Calculated properties

Calculations on Mn5 O24 P6 Ti1 [P1, No. 1] with r²SCAN+U yield an elastic constant C45 of 0.0 GPa, an elastic constant C46 of -10.2 GPa and an elastic constant C56 of -0.2 GPa.